Calculated properties

formula & space group & case & functional & charge-state 0 formation energy (EF at the VB maximum) [eV] & charge-state -1 formation energy (EF at the VB maximum) [eV] & charge-state -2 formation energy (EF at the VB maximum) [eV] \\
\hline
molybdenite (molybdenum disulfide) & #194 & V_S center, at the chemical potential limit most favorable to the defect & r²SCAN+rVV10 with HSE06 band edges & 1.57 & 2.53 & 4.18 \\